α-quartz SiO2 in P3221, Zr on Si's site next to a vacancy of Si, net spin 0 μB at charge -2 and 1 μB at charge -3, in a metastable form at charge -2
functional: hybrid DFT (HSE06)
remark: it has rearranged away from the named sites; the same atoms are lower as another defect; a lower electronic state was found; one charge is never the lowest (negative U); an unsure charge correction; one vibration describes it poorly; such values missed their lab check
dimensionless Huang–Rhys coupling constant S for the defect relaxing in charge state -2 from its charge -3 geometry: 51
effective vibrational quantum ħΩ at charge -2 along the generalized coordinate Q between charge states -2 and -3: 47 meV
dimensionless Huang–Rhys coupling constant S for the defect relaxing in charge state -3 from its charge -2 geometry: 280
effective vibrational quantum ħΩ at charge -3 along the generalized coordinate Q between charge states -2 and -3: 15 meV

OH-terminated GaN(0001) with H₂O replacing OH on one in four of the top Ga atoms, C atom (in C5H16NSi, which has no bond to the surface; bonded to 3 H and Si; C-Si 1.87 Å) of reacted SiMe3(NMe2) (turned into C5H16NSi (with H from the slab, with no bond to the surface)), 0.95 nm⁻² coverage
functional: PBEsol ΔSCF on r²SCAN+rVV10 geometries
remark: its lab check passed, but had no case like this; the slab has an unscreened polarization field; the surface is metastable, as it has a lower form; the slab's own field lowers the top's lines by roughly 0.2 eV against the substrate's; other products may be lower
C 1s binding energy (referenced to the vacuum level of the adsorbate-free surface, calibrated to one measured line): 290.71 eV

gas-phase dissociative ionization e⁻ + Se(NH2)(NEt2) → Se(NH2) + NEt2⁺ (rearranged) + 2 e⁻
functional: CCSD(T)//ωB97X-D3(BJ)
remark: not checked against measurements
thermodynamic threshold energy at 0 K: 7.13 eV

O vacancy with added NH near the HfO₂/Si(001) interface, depth 0.3 Å into a-HfO₂ above interface 1, the upper Si(001) face
functional: HISS
remark: one site in one model; a lower structure may be missing; the passivant doesn't stay bonded at the defect; includes a wider rearrangement of the stack; its depth differs with its charge; not checked against measurements
binding energy of NH at the defect relative to a free NH radical (positive if bound), same charge +2 before and after: 8.42 eV